DFT results

compound & case & theory & remark & E$_{seg}$ from atomic layer 5 to a surface-layer site carrying an adatom (negative if favourable) [eV] & E$_{seg}$ (atomic layer 5 → threefold site in layer 1, negative = favorable) [eV] & segregation energy from the fifth to the third atomic layer (negative if favorable) [eV] \\
\hline
clean AlN(0001)-2×2 with Al adatoms & neutral Sc atom on Al's site, 1.00 nm² cell & rev-vdW-DF2//r2SCAN+rVV10 & r2SCAN+rVV10 missed its lab check & -0.43 & -1.57 & -0.06 \\